DFT results

Within r2SCAN-D4//ωB97X-D3(BJ), the gas-phase dissociative ionization e⁻ + AlCl2(NHMe) → AlCl(NHMe)⁺ + Cl + 2 e⁻ (remark: not checked against measurements) is found to have a minimum energy thermochemically required for the reaction at 0 K of 12.33 eV.